| crystal | space group | method | remark | ΔH_mix relative to InSc3Ag2 (P4/mmm) and InTi3Ag2 (P4/mmm) [meV atom⁻¹] |
|---|---|---|---|---|
| Ag2Ti2ScIn | No. 107 | DFT (PBEsol) | doubtful: the cell and its end members may not have kept one structure | 44.19 |